- La2Pt3InSn4 (space group P-4m2, #115): r2SCAN imaginary part of the interband dielectric function at 3 eV 13, imaginary part of the interband dielectric function at 5 eV 7.9
- Ba3Au2Zn2Sb4 (space group P-3m1): r2SCAN+rVV10 imaginary part of the interband dielectric function at 0.5 eV 8.1, imaginary part of the interband dielectric function at 0.75 eV 5.3, imaginary part of the interband dielectric function at 1 eV 4.5, imaginary part of the interband dielectric function at 1.25 eV 3.6, imaginary part of the interband dielectric function at 1.5 eV 6.2, imaginary part of the interband dielectric function at 2 eV 21
- InTi3Se6 (space group R-3, #148): r2SCAN+rVV10 imaginary part of the interband dielectric function at 3 eV 6.4, imaginary part of the interband dielectric function at 5 eV 9.8
- SrCaIrAl (space group R3m, #160): r2SCAN+rVV10 imaginary part of the interband dielectric function at 3 eV 6.5, imaginary part of the interband dielectric function at 5 eV 2.9
- Ca4Pd3Sb8 (space group P-4m2): r2SCAN+rVV10 imaginary part of the interband dielectric function at 3 eV 3.3, imaginary part of the interband dielectric function at 5 eV 7.1
- Ca2PdCuSb2 (space group P-6m2, #187): r2SCAN imaginary part of the interband dielectric function at 0.5 eV 13, imaginary part of the interband dielectric function at 0.75 eV 11, imaginary part of the interband dielectric function at 1 eV 5.9, imaginary part of the interband dielectric function at 1.25 eV 4.4, imaginary part of the interband dielectric function at 1.5 eV 9.6, imaginary part of the interband dielectric function at 2 eV 12
- vanadium disilicide (VSi2) (space group I4/mmm, #139): r2SCAN imaginary part of the interband dielectric function at 3 eV 16, imaginary part of the interband dielectric function at 5 eV 31
- tau-boride Hf3Ni20B6: r2SCAN imaginary part of the interband dielectric function at 3 eV 15, imaginary part of the interband dielectric function at 5 eV 9.1
- LaRh3P (space group I4mm): r2SCAN imaginary part of the interband dielectric function at 3 eV 16, imaginary part of the interband dielectric function at 5 eV 6.6
- Ta2WCr (space group P4/mmm, #123): r2SCAN imaginary part of the interband dielectric function at 0.5 eV 68, imaginary part of the interband dielectric function at 0.75 eV 38, imaginary part of the interband dielectric function at 1 eV 32, imaginary part of the interband dielectric function at 1.25 eV 25, imaginary part of the interband dielectric function at 1.5 eV 18, imaginary part of the interband dielectric function at 2 eV 18
- Ba2PtAg3Sn4 (space group P-4m2, #115): r2SCAN imaginary part of the interband dielectric function at 0.5 eV 50, imaginary part of the interband dielectric function at 0.75 eV 31, imaginary part of the interband dielectric function at 1 eV 35, imaginary part of the interband dielectric function at 1.25 eV 18, imaginary part of the interband dielectric function at 1.5 eV 15, imaginary part of the interband dielectric function at 2 eV 9.7
- ZrPd8In2 (space group C2/m): r2SCAN imaginary part of the interband dielectric function at 0.5 eV 92, imaginary part of the interband dielectric function at 0.75 eV 60, imaginary part of the interband dielectric function at 1 eV 36, imaginary part of the interband dielectric function at 1.25 eV 28, imaginary part of the interband dielectric function at 1.5 eV 23, imaginary part of the interband dielectric function at 2 eV 21
- Hf2Rh3Ir3 (space group Pmmm, #47): r2SCAN imaginary part of the interband dielectric function at 0.5 eV 38, imaginary part of the interband dielectric function at 0.75 eV 37, imaginary part of the interband dielectric function at 1 eV 43, imaginary part of the interband dielectric function at 1.25 eV 43, imaginary part of the interband dielectric function at 1.5 eV 30, imaginary part of the interband dielectric function at 2 eV 21
- BaAu4Ge2 (space group C2/m, #12): r2SCAN imaginary part of the interband dielectric function at 0.5 eV 34, imaginary part of the interband dielectric function at 0.75 eV 34, imaginary part of the interband dielectric function at 1 eV 27, imaginary part of the interband dielectric function at 1.25 eV 28, imaginary part of the interband dielectric function at 1.5 eV 22, imaginary part of the interband dielectric function at 2 eV 21
- delta-TiH2 (space group Fm-3m): r2SCAN imaginary part of the interband dielectric function at 0.5 eV 41, imaginary part of the interband dielectric function at 0.75 eV 37, imaginary part of the interband dielectric function at 1 eV 35, imaginary part of the interband dielectric function at 1.25 eV 31, imaginary part of the interband dielectric function at 1.5 eV 24, imaginary part of the interband dielectric function at 2 eV 17
- Ir2Ge3 (space group R-3c): r2SCAN imaginary part of the interband dielectric function at 3 eV 15, imaginary part of the interband dielectric function at 5 eV 13